Calculated properties

formula; symmetry; functional; remark; result
MgZnSbI; P3m1; SevenNet-0 (machine-learned potential); doubtful: it relaxed to a cell whose proportions differ from the given one's by over 8%; "elastic stiffness c44 8.02 GPa; Poisson's ratio (Hill) 0.389; isotropic aggregate V_P 3.289 km/s; polycrystalline transverse sound velocity 1.401 km/s; θ_D^el 144.3 K"
Ga3AlPSb3; P3m1; SevenNet-l3i5 (machine-learned potential); -; "elastic stiffness c44 18.66 GPa; Poisson's ratio (Hill) 0.299; Vickers hardness H_V from an empirical formula 3.095 GPa; isotropic aggregate V_P 3.859 km/s; polycrystalline transverse sound velocity 2.066 km/s; θ_D^el 228.0 K"
Li4InH4; I4/m; PET-OMat-S (machine-learned potential); -; "elastic stiffness c44 36.87 GPa; Poisson's ratio (Hill) 0.234; isotropic aggregate V_P 5.180 km/s; polycrystalline transverse sound velocity 3.054 km/s; θ_D^el 458.1 K"
InAl3SbAs3; R3m; MACE-MPA-0 (machine-learned potential); -; "elastic stiffness c44 21.70 GPa; Poisson's ratio (Hill) 0.321; Vickers hardness H_V from an empirical formula 3.739 GPa; isotropic aggregate V_P 4.664 km/s; polycrystalline transverse sound velocity 2.396 km/s; θ_D^el 269.4 K"
Ag2VNbO6; R3; PET-OMat-S (machine-learned potential); -; "elastic stiffness c44 13.39 GPa; Poisson's ratio (Hill) 0.426; isotropic aggregate V_P 4.436 km/s; polycrystalline transverse sound velocity 1.593 km/s; θ_D^el 234.4 K"
LiNiGa2; Fm-3m; DFT-PBEsol; -; "elastic stiffness c44 90.99 GPa; Poisson's ratio (Hill) 0.281; isotropic aggregate V_P 5.106 km/s; polycrystalline transverse sound velocity 2.816 km/s; θ_D^el 402.4 K"
Hg2Cd2S3Se; P3m1; Stillinger-Weber (force field); -; "elastic stiffness c44 26.75 GPa; Poisson's ratio (Hill) 0.289; isotropic aggregate V_P 3.947 km/s; polycrystalline transverse sound velocity 2.151 km/s; θ_D^el 242.1 K"
Mg2SnPF3; P4/mmm; SevenNet-l3i5 (machine-learned potential); -; elastic stiffness c44 18.29 GPa
L12 YAl3; -; DFT-PBEsol; -; "elastic stiffness c44 67.42 GPa; Poisson's ratio (Hill) 0.181; isotropic aggregate V_P 6.701 km/s; polycrystalline transverse sound velocity 4.181 km/s; θ_D^el 515.7 K"
InGaNAs; R3m; MACE-MPA-0 (machine-learned potential); -; elastic stiffness c44 21.66 GPa
LiCa2Tl; Fm-3m; DFT-PBEsol; -; "elastic stiffness c44 30.80 GPa; Poisson's ratio (Hill) 0.209; isotropic aggregate V_P 3.638 km/s; polycrystalline transverse sound velocity 2.206 km/s; θ_D^el 240.3 K"
Ni2Ag3Cu11; P3m1; PET-OMat-S (machine-learned potential); -; elastic stiffness c44 37.05 GPa
hexagonal BaCl2; -; PET-OMat-S+D3(BJ) (machine-learned potential); -; "elastic stiffness c44 16.82 GPa; Poisson's ratio (Hill) 0.315; isotropic aggregate V_P 3.766 km/s; polycrystalline transverse sound velocity 1.956 km/s; θ_D^el 211.5 K"
DyCeFe2Si2; P4mm; PET-OMat-S (machine-learned potential); -; "elastic stiffness c44 26.20 GPa; Poisson's ratio (Hill) 0.284; isotropic aggregate V_P 4.566 km/s; polycrystalline transverse sound velocity 2.510 km/s; θ_D^el 318.8 K"
LuYbAl2O6; P-3m1; MACE-MPA-0 (machine-learned potential); -; elastic stiffness c44 80.45 GPa
NbOsCo3Cu3; P-4m2; SevenNet-l3i5 (machine-learned potential); -; elastic stiffness c44 50.33 GPa